Simulation summary

Sn_{Hf}-Ti_{Hf} in baddeleyite-type HfO₂ (charge -1, spin 1/2, about C1 symmetry, nucleus: O with 1 Hf at 2.01 Å, 1 Sn at 2.02 Å and 1 Ti at 2.06 Å, 2.06 Å from the atom with the most spin) was studied in DFT-HSE06, where its oxygen-17 hyperfine interaction tensor eigenvalue closest to zero equals 1.65 MHz, its ¹⁷O principal hyperfine coupling constant (middle by magnitude) equals 3.19 MHz, its principal component of A(¹⁷O) with the largest absolute value equals 3.90 MHz and its core-polarization contribution to the ¹⁷O isotropic hyperfine coupling constant equals -1.25 MHz.
The band of the O-H stretch of OH bonded to Hf (the 2nd highest in wavenumber of 3 such; one mode per cell) at the reacting site before the step Hf-O-H* + Zr(NMe2)4 → Hf-O-Zr(NMe2)3* + HNMe2 (earlier: HfCl4 binds at O-H and loses Cl as HCl, then H2O replaces the grafted group's Cl with OH, releasing HCl (three times)) on hydroxylated α-cristobalite SiO₂(101) (single silanols, 4.9 OH/nm²) (in-plane cell area of 1.6 nm²) was studied in DFT-PBEsol, where its mean bond distance of the stretching bonds equals 0.969 Å.